At the r2SCAN+rVV10 level, Mo(C6H6)2 adsorbed on a full inhibitor layer of (dimethylamino)trimethylsilane (bound by SiMe3(NMe2) + H* → SiC3H9* + C2H7N; 2.8 per nm²) on amorphous SiO2 surface bearing 4.1 OH groups per nm² (simulation cell cross-section 1.45 nm²) (remark: one patch of a glass that a learned potential made; the slab has a lower form) shows a shortest distance from the molecule's H to the surface's O of 2.49 Å, a height of the precursor's Mo above the undisturbed layer's top heavy atom of 1.8 Å and a net Bader charge of the adsorbed molecule of 0.01 e.